LDA predicts that ZrO2 (polar orthorhombic Pca2₁) doped with Er on 6.25% of the cation sublattice and charge-balanced by vacancies on 1.56% of O sites (stress-free cell, one SQS of composition Zr30Er2O63, uniform +P to -P reversal, polar ↔ spacer layers) (remark: not checked against measurements) has a polarization switching barrier of 29.5 meV per formula unit, a ΔE between final and initial polarization states, E_final − E_initial, with dopants kept on their original sites of 16.5 meV per formula unit and a half the switched polarization along c of 50.2 μC/cm². optB88-vdW//rev-vdW-DF2 gives the carbon-depositing step CC(O)O* → CO2* + C* on the (110) face of molybdenum (remark: not checked against measurements) a reaction energy with each species adsorbed separately of -0.47 eV. transition-state theory on optB88-vdW//r2SCAN+rVV10 gives the reaction Ru(EtCp)(dmpd) → C14H19Ru* + H* (by C-H scission; Ru(EtCp)(dmpd) = (2,4-dimethylpentadienyl)(ethylcyclopentadienyl)ruthenium) at a full inhibitor layer of 3-hexyne (bound by hexyne → C6H9* + ½ H2; 3.2 per nm²), less one molecule per cell, on bare Ru(0001) (1.57 nm² cell, gas at 10 Pa) (remark: not checked against measurements; an unconfirmed saddle; with estimated vibrations) an Arrhenius activation energy for reaction from the adsorbed state (250 °C) of 1.37 eV, a log k (base 10, k in s⁻¹) for the surface reaction from the adsorbed state at 250 °C of 0.8, a log10(k_−1/s⁻¹) for the reverse step at 250 °C of 8.7 and a log10 of the reaction probability per surface collision at 250 °C of -11.5. LC-ωPBE-D3(BJ)/SMD//B3LYP-D4 gives the aqueous cleavage of the Ge-Si bond of Ge(SiH3)(OH)2-SiH3 (a cluster model of SiGe) by H3PO4 (3 further explicit waters, etchant at 1 mol/L, direct path with no adduct) (remark: this method missed its lab check; ωB97M-V's barriers for Ge and SiGe are far above those from measured etch rates) an overall free-energy barrier ΔG‡ (25 °C, largest climb from the reactants or any earlier minimum) of 169.0 kJ/mol and a log10 of the per-bond transition state theory rate in s⁻¹ at 25 °C in 1 M etchant of -16.8. HSE06 + Boltzmann transport with a constant mean free path gives LaCuAl3 in I4mm (r2SCAN structure) (remark: the same calculation in r2SCAN missed its lab check) a 295 K Hall concentration (unsigned, from the mean Hall coefficient) of 1.41 ×10²² cm⁻³ and a μ_Hall/ℓ (T = 295 K, MFP ℓ in nm) of 2.19 cm²/(V s). HSE06 gives an O vacancy with 2 N replacing 2 neighboring O near the a-SiO2/a-InGaZnO4 interface (model 2) (2.3 Å from interface 1 on the amorphous InGaZnO4 side) (remark: one site in one model; its depth differs with its charge; this method missed its lab check) an isotropic 14N hyperfine splitting constant of the atom bearing the most spin density, in the +3 charge state of 13.2 MHz. LDA predicts that a rutile TiO2 supercell (16 formula units) containing 1 oxygen vacancy and 2 Al substituting for Ti (configuration: lowest energy found, film: (110) pseudomorphic on RuO2, space group: Cm, axes: ideal rutile with a ≤ b, single domain, 0 K, fixed strain) (remark: the same calculation in r2SCAN+rVV10 missed its lab check; the rutile cell can't hold a distortion that may lower it; for one orientation of the dopants; the cell is polar, so this may be a frozen ferroelectric's response; undoped rutile TiO2 comes out much too soft) has an avg. static dielectric constant κ of 70.8, a through-thickness static relative permittivity of 61.3, an a-axis static dielectric constant of 65.5, a b-axis static dielectric constant of 65.5 and a static dielectric constant along c of 81.4. rev-vdW-DF2//r2SCAN+rVV10 gives the reaction Zn* + 2 Cl* + 2 CO(g) → Zn vacancy + ZnCl2(CO)2(g) at a top Zn atom (originally bonded to 4 Cl) on (100) face of ZnCl2 in the δ phase (A = 1.82 nm² per surface cell) (remark: not checked against measurements) an overall reaction energy per removed atom of 1.90 eV. HSE06 gives B on Ti's site in cubic SrTiO3 in Pm-3m a nearest-neighbour distance d_NN of B (neighbour: O), charge +3 of 1.42 Å, a magnitude of the B displacement from its lattice site for defect charge +3 of 0.93 Å, a nearest-neighbour distance d_NN of B (neighbour: O), charge -1 of 1.38 Å and a magnitude of the B displacement from its lattice site for defect charge -1 of 1.03 Å. r2SCAN ΔSCF on r2SCAN+rVV10 geometries gives a surface C atom (bonded to 3 H, and to W of the adsorbate; 1.2 Å above the adsorbate-free surface's top heavy atom) beside reacted WF6 (split into CH3F5W (with CH3 from the slab, with no bond to the surface) and F (on Si)) on CH3-terminated α-cristobalite SiO2(101) (4.9 Si-CH3/nm²) (coverage 0.61 × 10¹⁴ cm⁻²) (remark: its lab check passed, but had no case like this; other products may be lower) a C 1s core-level binding energy (CLBE, from the surface's pre-adsorption vacuum level, aligned to one measured peak) of 289.54 eV. HSE06 gives regular O atom near the a-HfO2/a-InGaZnO4 interface (5.6 Å into the amorphous HfO2 from interface 2, total charge +1, reaction: among the atoms of O-H, a step that breaks O-H and forms Zn-O, Hf-O, Hf-H and O-H) (remark: one path at one site in one model; a more direct path may be much lower; not checked against measurements) a forward barrier height of 1.16 eV and a barrier height for the reverse reaction of 1.58 eV. scalar-relativistic r2SCAN predicts that a single gas-phase pair of neutral La and Au atoms (lowest state found, a positive value means Au is the positive end of the dipole) has an electric dipole moment at an internuclear distance of 1.5 Å of -7.46 D, an electric dipole moment at an internuclear distance of 1.6 Å of -7.68 D, an electric dipole moment at an internuclear distance of 1.8 Å of -7.70 D, an electric dipole moment at an internuclear distance of 2 Å of -3.06 D, an electric dipole moment at an internuclear distance of 2.2 Å of -0.80 D and an electric dipole moment at an internuclear distance of 2.4 Å of -1.59 D. HSE06 predicts that a peroxo species hosting self-trapped holes (charge state +2) in amorphous In-Ga-Zn-O (cation composition 3:2:1) (on atoms within a few Å of an O site at the top of the valence band, originally bonded to Ga at 1.80 Å, Zn at 2.03 Å, In at 2.11 Å, Fermi level at the conduction band minimum, against the perfect film) (remark: a learned potential made the glass; not checked against measurements, and a related check on crystals missed; one site in one model) has a defect formation energy E^f[X^q] for q = +2 of 3.37 eV. scalar-relativistic r2SCAN gives a single gas-phase pair of neutral Re and Pb atoms (energies in the center-of-mass system, classical scattering by the repulsive branch of the lowest state identified) (remark: not checked against measurements) a momentum-transfer cross section at 100 eV of 6.04 Å², a momentum-transfer cross section at 300 eV of 3.95 Å², a momentum-transfer cross section at 1000 eV of 2.32 Å² and a momentum-transfer cross section at 3000 eV of 1.35 Å². r2SCAN predicts that diamond-cubic Si (Fd-3m) with 3.12% of its atoms replaced by Sb (1.5×10²¹ cm⁻³) (non-SOC calculation, ordered array of neutral impurities, host at its undoped r2SCAN lattice constants) (remark: not checked against measurements) has a change in VBM energy due to doping, with the host atom cores as reference of -0.080 eV, a spectral weight retained by the valence band edge of 99 %, a fraction of the valence band edge state on antimony of 6.4 %, a ΔE_C on doping (host-core aligned) of -0.113 eV, an unfolded weight at the conduction band edge E_c of 96 % and a proportion of the CBM wavefunction residing on Sb of 9.0 %. rev-vdW-DF2 predicts that the Ru(CH3CH(CH2)CH3)Cl3 surface species on the Al-terminated (100) facet of RuAl has a smallest bond length between Ru of the adsorbate and Al of the surface of 2.51 Å, a smallest bond length between C of the adsorbate and Al of the surface of 2.52 Å, a smallest bond length between Cl of the adsorbate and Al of the surface of 2.27 Å, a longest ruthenium-carbon bond length in the adsorbate of 2.49 Å, a maximum C-C bond length within the adsorbate of 1.53 Å and a length of the Ru–H bond in the adsorbed state of 1.96 Å.